Computed values

Formula  System  Functional  Remark  Result
free-standing (100) slab of monoclinic (P21/c) HfO$_2$ with 6 cation layers  NH substituted for O on both faces, 2 per face per 27 Å² cell  one-shot HSE06 on r2SCAN+rVV10 orbitals and geometries  not checked against measurements  surface energy (mean of both faces, relative to the crystal and free NH3 and H2O at 0 K) 2.72 J/m2; energy relative to the bulk monoclinic (P21/c) phase and free NH3 and H2O at 0 K 770.4 meV per cation; energy change from the bare film (per O replaced by NH, taking up NH3 and giving off H2O, negative if favorable) 0.761 eV
isolated slab with 7 metal-atom layers built from bulk P42/nmc ZrO$_2$ in the (100) orientation  orientation given in the axes of a 3.6 × 3.6 × 5.2 Å cell, both faces clean  one-shot HSE06 on r2SCAN+rVV10 orbitals and geometries  not checked against measurements  surface energy (mean of both faces) 1.39 J/m2; energy relative to the bulk monoclinic (P21/c) phase 559.5 meV per cation; energy of the crystal that it was cut from relative to the bulk monoclinic (P21/c) phase 96.6 meV per cation
a free-standing (001) film of 6 cation layers cut from θ (C2/m) Al2O3  indexed on a 11.8 × 2.9 × 5.6 Å cell, 2×1 cell, with 1 × (O replaced by 2 F) on each face per 34 Å² cell  r2SCAN on r2SCAN+rVV10 geometries  not checked against measurements  surface energy (mean of both faces, relative to the crystal and free HF and H2O at 0 K) 0.83 J/m2; energy relative to the bulk α (corundum, R-3c) phase and free HF and H2O at 0 K 202.7 meV per cation; energy of the crystal that it was cut from relative to the bulk α (corundum, R-3c) phase 54.6 meV per cation; energy change from the bare film (per O replaced by 2 F, taking up HF and giving off H2O, negative if favorable) -3.566 eV; magnitude of the difference between its faces' vacuum levels 0.00 eV
a free-standing (001) film of 3 cation layers cut from polar orthorhombic (Pca21) Hf0.5Zr0.5O2  polar axis c, Hf and Zr in alternate planes, with 2 H2O taken up on each face and 1 × (H⁺ taken off on the positive face and H⁺ added on the negative face) per 26 Å² cell  LDA on r2SCAN+rVV10 geometries  not checked against measurements  surface energy (mean of both faces, relative to the crystal and free H2O at 0 K) -0.61 J/m2; energy relative to the bulk monoclinic (P21/c) phase and free H2O at 0 K -292.4 meV per cation; energy of the crystal that it was cut from relative to the bulk monoclinic (P21/c) phase 43.9 meV per cation; energy change from the bare film (per cell, taking up H2O, negative if favorable) -10.020 eV